Computed values

* Cl2/m-HfO2(-111) adsorption system, fluorinated surface with 18.3 fluorine atoms/nm², intact molecule, surface coverage 0.76 nm^-2: r²SCAN+rVV10 (remark: not checked against measurements; the surface is metastable, as it has a lower form) adsorption energy E_ads (negative = exothermic) -0.38 eV
* 4H-SiC (0001) surface with all dangling bonds capped by H, reaction H* + H* → H2(g) (recombinative desorption) at two neighbouring top atoms (Si-H and Si-H), 0.98 nm² supercell: ωB97M-V//r²SCAN+rVV10 (remark: r2SCAN+rVV10 missed its lab check on barriers; a spin crossing wasn't calculated; a structure isn't fully relaxed; its electronic state is in doubt) energy barrier of the reverse surface reaction, from adsorbed products 0.03 eV